According to DD-r²SCAN, a titanium substitutional on silicon next to an interstitial fluorine atom in 4H-silicon carbide (space group P63mc) (in its lowest form at each charge) (remark: not checked against measurements) has an Ω_rel for q = +1 with EF at the valence-band maximum of 15.0 Å³, a relaxation volume at charge +1, Fermi level at the bottom of the conduction band of 15.5 Å³, a dΔE_f/dε for (001) in-plane biaxial strain (positive in tension), q = +1, εF = 0 at the VBM of -332 meV/% and a dE^f/dε under [100] uniaxial tension, charge state +1, EF = EV of -133 meV/%. At the r2SCAN level, a substitutional arsenic impurity next to a substitutional tellurium impurity in diamond cubic silicon (in its lowest form at each charge) (remark: the pair may not be bound) shows an Ω_rel for q = +2 with EF at the valence-band maximum of 17.8 Å³, a relaxation volume at charge +2, Fermi level at the bottom of the conduction band of 12.1 Å³, a dΔE_f/dε for (001) in-plane biaxial strain (positive in tension), q = +2, εF = 0 at the VBM of -136 meV/%, a lowest slope of formation energy vs. tensile strain among defect orientations, uniaxial stress along [110], charge +2, Fermi level at the valence band maximum of -92 meV/% and a max. dE_f/dε over orientations (uniaxial stress ∥ [110], tensile ε > 0, q = +2, EF = E_VBM) of -35 meV/%. At the RPBE level, Re on Ta's site next to a vacancy of Ta in θ-TaN (space group P-6m2) (in the lowest form on its migration path) (remark: a rival form or path lies close; not checked against measurements) shows a trace of the relaxation volume tensor of -6.3 Å³. At the r2SCAN level, a germanium substitutional on zirconium next to a niobium substitutional on zirconium in monoclinic zirconia (space group P21/c) (in its lowest form at each charge) (remark: not checked against measurements) shows an Ω_rel for q = +1 with EF at the valence-band maximum of -7.7 Å³, a relaxation volume at charge +1, Fermi level at the bottom of the conduction band of -7.6 Å³, a dΔE_f/dε for (001) in-plane biaxial strain (positive in tension), q = +1, εF = 0 at the VBM of 301 meV/% and a dE^f/dε under [100] uniaxial tension, charge state +1, EF = EV of 91 meV/%. At the r2SCAN level, a cobalt substitutional on yttrium in cubic yttrium oxide (in its lowest form at each charge) (remark: not checked against measurements) shows an Ω_rel for q = -2 with EF at the valence-band maximum of 3.0 Å³ and a relaxation volume at charge -2, Fermi level at the bottom of the conduction band of -5.7 Å³. According to r2SCAN, an antimony-on-gallium antisite in zincblende gallium antimonide (space group F-43m) (in its lowest form at each charge) (remark: not checked against measurements) has an Ω_rel for q = +2 with EF at the valence-band maximum of 21.8 Å³, a relaxation volume at charge +2, Fermi level at the bottom of the conduction band of 67.0 Å³, a dΔE_f/dε for (001) in-plane biaxial strain (positive in tension), q = +2, εF = 0 at the VBM of -84 meV/% and a dE^f/dε under [110] uniaxial tension, charge state +2, EF = EV of -41 meV/%. According to HSEsol, a chlorine substitutional on oxygen next to a magnesium substitutional on gallium in β-gallium oxide (space group C2/m) (in its lowest form at each charge) (remark: not checked against measurements) has an Ω_rel for q = +1 with EF at the valence-band maximum of 12.9 Å³ and a relaxation volume at charge +1, Fermi level at the bottom of the conduction band of 20.1 Å³. At the r2SCAN level, a fluorine substitutional on oxygen next to a nitrogen-on-oxygen antisite in sinoite (disilicon dinitride oxide) (in its lowest form at each charge) (remark: not checked against measurements) shows a relaxation volume in charge state 0 of 3.6 Å³, a dE_f/dε for biaxial strain in the (001) plane, tension positive, q = 0 of -72 meV/% and a dE_f/dε (uniaxial stress ∥ [100], tensile ε > 0, q = 0) of -43 meV/%. At the PBEsol level, a titanium substitutional on aluminum next to an aluminum vacancy in zincblende aluminum arsenide (in the lowest form on its migration path) (remark: not checked against measurements) shows an Ω_rel for q = -2 with EF at the valence-band maximum of -12.9 Å³ and a relaxation volume at charge -2, Fermi level at the bottom of the conduction band of -5.5 Å³. According to HSE06, Ga on Al's site next to N on O's site in theta-Al2O3 (space group C2/m) (in its lowest form at each charge) (remark: not checked against measurements) has an Ω_rel for q = -1 with EF at the valence-band maximum of 6.0 Å³, a relaxation volume at charge -1, Fermi level at the bottom of the conduction band of -1.2 Å³, a dΔE_f/dε for (001) in-plane biaxial strain (positive in tension), q = -1, εF = 0 at the VBM of -123 meV/% and a dE^f/dε under [100] uniaxial tension, charge state -1, EF = EV of -40 meV/%. According to r2SCAN, interstitial boron (B_i) diffusion in cobalt disilicide (CoSi2) (space group Fm-3m) (at rest B takes a site of Co and pushes that atom out, at the highest saddle for diffusion in three dimensions, B next to 2 Co and 3 Si, host Si displaced off the lattice sites) (remark: rough, from a coarse k-mesh) has a trace of the relaxation volume tensor of 10.9 Å³. According to HSE06, a germanium substitutional on cadmium in cubic cadmium telluride (in its lowest form at each charge) (remark: not checked against measurements) has an Ω_rel for q = +1 with EF at the valence-band maximum of 3.4 Å³, a relaxation volume at charge +1, Fermi level at the bottom of the conduction band of 17.2 Å³, a dΔE_f/dε for (001) in-plane biaxial strain (positive in tension), q = +1, εF = 0 at the VBM of -6 meV/% and a dE^f/dε under [110] uniaxial tension, charge state +1, EF = EV of -3 meV/%. According to HSEsol, an aluminum substitutional on silicon next to a fluorine substitutional on oxygen in α-quartz silica (in its lowest form at each charge) (remark: not checked against measurements) has a relaxation volume in charge state 0 of 9.3 Å³, a dE_f/dε for biaxial strain in the (001) plane, tension positive, q = 0 of -35 meV/%, a strain sensitivity of the defect formation energy under [100] uniaxial tensile stress, signed minimum over orientations (q = 0) of -28 meV/% and a highest slope of formation energy vs. tensile strain among defect orientations, uniaxial stress along [100], charge 0 of 0 meV/%. At the r2SCAN level, Cl bound to the O vacancy in ruthenium dioxide (RuO2) (space group P42/mnm) (Cl next to 3 Ru and 5 O) (remark: run without spin, though r2SCAN would give the crystal moments; rough, from a coarse k-mesh) shows a trace of the relaxation volume tensor of 10.0 Å³. According to r2SCAN, a vacancy of Zn next to interstitial H in zinc-blende ZnSe (space group F-43m) (in its lowest form at each charge) (remark: not checked against measurements) has an Ω_rel for q = -1 with EF at the valence-band maximum of -6.6 Å³, a relaxation volume at charge -1, Fermi level at the bottom of the conduction band of -17.1 Å³, a dΔE_f/dε for (001) in-plane biaxial strain (positive in tension), q = -1, εF = 0 at the VBM of 22 meV/%, a lowest slope of formation energy vs. tensile strain among defect orientations, uniaxial stress along [110], charge -1, Fermi level at the valence band maximum of 5 meV/% and a max. dE_f/dε over orientations (uniaxial stress ∥ [110], tensile ε > 0, q = -1, EF = E_VBM) of 18 meV/%. At the DD-r²SCAN level, a fluorine substitutional on oxygen next to an yttrium substitutional on hafnium in baddeleyite-type hafnium oxide (in its lowest form at each charge) (remark: not checked against measurements) shows an Ω_rel for q = +1 with EF at the valence-band maximum of 6.1 Å³ and a relaxation volume at charge +1, Fermi level at the bottom of the conduction band of 7.3 Å³. According to DD-r²SCAN, a sulfur substitutional on arsenic next to a gallium vacancy in CuAu-I ordered In0.5Ga0.5As (an ordered alloy, in its lowest form at each charge) (remark: not checked against measurements) has an Ω_rel for q = -1 with EF at the valence-band maximum of -13.7 Å³, a relaxation volume at charge -1, Fermi level at the bottom of the conduction band of -29.6 Å³, a dΔE_f/dε for (001) in-plane biaxial strain (positive in tension), q = -1, εF = 0 at the VBM of 40 meV/%, a minimum strain derivative of the defect formation energy over orientations, uniaxial tension along [100] of the tetragonal cell, charge state -1, Fermi level at the VBM of 14 meV/% and a maximum strain derivative of the defect formation energy over orientations, uniaxial tension along [100] of the tetragonal cell, charge state -1, Fermi level at the VBM of 26 meV/%. At the r2SCAN level, an interstitial nitrogen atom in zirconium silicate (ZrSiO4) (space group I41/amd) (in the lowest form on its migration path) (remark: a rival form or path lies close; not checked against measurements) shows an Ω_rel for q = -3 with EF at the valence-band maximum of 6.2 Å³ and a relaxation volume at charge -3, Fermi level at the bottom of the conduction band of -7.0 Å³. At the DD-r²SCAN level, a substitutional hafnium impurity in carbon (C) (space group Fd-3m) (in its lowest form at each charge) shows an Ω_rel for q = +1 with EF at the valence-band maximum of 15.7 Å³, a relaxation volume at charge +1, Fermi level at the bottom of the conduction band of 16.5 Å³, a lower bound over defect orientations of the formation energy change per unit tensile biaxial strain in the (001) plane, charge +1, Fermi level at VBM of -856 meV/%, a largest (most positive) strain derivative of the formation energy among defect orientations, (001) biaxial tension, charge state +1, Fermi level at the valence band maximum of -800 meV/%, a lowest slope of formation energy vs. tensile strain among defect orientations, uniaxial stress along [110], charge +1, Fermi level at the valence band maximum of -586 meV/% and a max. dE_f/dε over orientations (uniaxial stress ∥ [110], tensile ε > 0, q = +1, EF = E_VBM) of -261 meV/%. At the r2SCAN level, Cl bound to the N vacancy in Nb4N3 (space group I4/mmm) (the lowest of the inequivalent N sites, Cl next to 6 Nb and 8 N) (remark: rough, from a coarse k-mesh) shows a trace of the relaxation volume tensor of 11.6 Å³. According to PBEsol, Hf on Ta's site in rock-salt TaC (space group Fm-3m) (remark: not checked against measurements) has a trace of the relaxation volume tensor of 2.1 Å³, a formation energy sensitivity to equibiaxial tensile strain in the (001) plane, ∂E_form/∂ε of -76 meV/% and a dE_f/dε (uniaxial stress ∥ [100], tensile ε > 0) of -33 meV/%. At the DD-r²SCAN level, a beryllium substitutional on gallium next to an interstitial hydrogen atom in zincblende gallium arsenide (in its lowest form at each charge) shows a relaxation volume in charge state 0 of -0.8 Å³, a dE_f/dε for biaxial strain in the (001) plane, tension positive, q = 0 of 4 meV/%, a strain sensitivity of the defect formation energy under [110] uniaxial tensile stress, signed minimum over orientations (q = 0) of -11 meV/% and a highest slope of formation energy vs. tensile strain among defect orientations, uniaxial stress along [110], charge 0 of 15 meV/%. According to r2SCAN, a fluorine substitutional on nitrogen next to an indium substitutional on gallium in α-gallium nitride (in its lowest form at each charge) (remark: not checked against measurements) has an Ω_rel for q = +2 with EF at the valence-band maximum of 13.5 Å³, a relaxation volume at charge +2, Fermi level at the bottom of the conduction band of 24.9 Å³, a dΔE_f/dε for (001) in-plane biaxial strain (positive in tension), q = +2, εF = 0 at the VBM of -315 meV/%, a lowest slope of formation energy vs. tensile strain among defect orientations, uniaxial stress along [100], charge +2, Fermi level at the valence band maximum of -121 meV/% and a max. dE_f/dε over orientations (uniaxial stress ∥ [100], tensile ε > 0, q = +2, EF = E_VBM) of -99 meV/%. At the r2SCAN level, the rearranged defect that replaces one Al with C in PtAl2 (space group Fm-3m) shows a relaxation volume V_rel calculated with a supercell of 192 lattice sites of -11.6 Å³, a minimum interatomic distance between the defect atom and Al of 2.07 Å and a Bader charge on the C point-defect atom of -2.45 e. According to DD-r²SCAN, a cadmium substitutional on indium next to a phosphorus-on-indium antisite in ZB indium phosphide (in its lowest form at each charge) has a relaxation volume in charge state 0 of -11.4 Å³, a (dE_f/dε_∥)_min over orientations, (001) biaxial strain, tension positive, q = 0 of 38 meV/%, an upper bound over defect orientations of the formation energy change per unit tensile biaxial strain in the (001) plane, defect charge 0 of 53 meV/%, a strain sensitivity of the defect formation energy under [110] uniaxial tensile stress, signed minimum over orientations (q = 0) of -9 meV/% and a highest slope of formation energy vs. tensile strain among defect orientations, uniaxial stress along [110], charge 0 of 56 meV/%. According to r2SCAN, an interstitial carbon atom next to a rhodium vacancy in rhodium (Rh) (space group Fm-3m) has a relaxation volume V_rel calculated with a supercell of 216 lattice sites of 2.3 Å³, a minimum interatomic distance between the defect atom and Rh of 1.96 Å, a distance from the C defect atom to the center of the vacant site of 1.86 Å and a Bader charge on the C point-defect atom of -0.52 e. According to r2SCAN, a phosphorus-vacancy complex in diamond-cubic germanium (in its lowest form at each charge) has a relaxation volume in charge state 0 of -20.1 Å³, a (dE_f/dε_∥)_min over orientations, (001) biaxial strain, tension positive, q = 0 of 91 meV/%, an upper bound over defect orientations of the formation energy change per unit tensile biaxial strain in the (001) plane, defect charge 0 of 171 meV/%, a strain sensitivity of the defect formation energy under [110] uniaxial tensile stress, signed minimum over orientations (q = 0) of -1 meV/% and a highest slope of formation energy vs. tensile strain among defect orientations, uniaxial stress along [110], charge 0 of 169 meV/%. At the DD-r²SCAN level, Ge on Al's site next to S on N's site in wurtzite AlN (space group P63mc) (in its lowest form at each charge) (remark: not checked against measurements) shows an Ω_rel for q = -1 with EF at the valence-band maximum of 21.9 Å³, a relaxation volume at charge -1, Fermi level at the bottom of the conduction band of 14.9 Å³, a dΔE_f/dε for (001) in-plane biaxial strain (positive in tension), q = -1, εF = 0 at the VBM of -455 meV/%, a lowest slope of formation energy vs. tensile strain among defect orientations, uniaxial stress along [100], charge -1, Fermi level at the valence band maximum of -177 meV/% and a max. dE_f/dε over orientations (uniaxial stress ∥ [100], tensile ε > 0, q = -1, EF = E_VBM) of -132 meV/%. According to r2SCAN, Br bound to the Ru vacancy in Ru2Al3 (space group I4/mmm) (Br next to 4 Ru and 5 Al, one Al atom moved from its own site to a site of Ru) (remark: rough, from a coarse k-mesh) has a trace of the relaxation volume tensor of 9.4 Å³. At the DD-r²SCAN level, a silicon substitutional on indium next to a silicon substitutional on indium in cubic indium oxide (in its lowest form at each charge) (remark: not checked against measurements) shows an Ω_rel for q = +2 with EF at the valence-band maximum of -17.6 Å³, a relaxation volume at charge +2, Fermi level at the bottom of the conduction band of -6.2 Å³, a lower bound over defect orientations of the formation energy change per unit tensile biaxial strain in the (001) plane, charge +2, Fermi level at VBM of 86 meV/%, a largest (most positive) strain derivative of the formation energy among defect orientations, (001) biaxial tension, charge state +2, Fermi level at the valence band maximum of 306 meV/%, a lowest slope of formation energy vs. tensile strain among defect orientations, uniaxial stress along [110], charge +2, Fermi level at the valence band maximum of -32 meV/% and a max. dE_f/dε over orientations (uniaxial stress ∥ [110], tensile ε > 0, q = +2, EF = E_VBM) of 131 meV/%. According to HSEsol, a chlorine substitutional on oxygen next to a nitrogen substitutional on oxygen in cuprous oxide (Cu2O) (space group Pn-3m) (in its lowest form at each charge) (remark: not checked against measurements) has an Ω_rel for q = +1 with EF at the valence-band maximum of 12.9 Å³ and a relaxation volume at charge +1, Fermi level at the bottom of the conduction band of 16.6 Å³. According to DD-r²SCAN, a gallium substitutional on tin next to an antimony substitutional on tin in rutile tin dioxide (in its lowest form at each charge) (remark: the pair may not be bound; not checked against measurements) has an Ω_rel for q = +2 with EF at the valence-band maximum of -4.3 Å³ and a relaxation volume at charge +2, Fermi level at the bottom of the conduction band of 12.9 Å³.